Calculated properties

compound, system, theory, N 2p contribution to the hole orbital after ionisation without geometry relaxation [%], C 2p contribution to the hole orbital after ionisation without geometry relaxation [%], Cl 3p contribution to the hole orbital after ionisation without geometry relaxation [%], rms radius of the hole orbital for vertical ionization [Å]
gaseous AsCl2(hmds), name: (bis(trimethylsilyl)amino)dichloroarsine, ωB97M-V//ωB97X-D3(BJ), 56, 23, 10, 2.2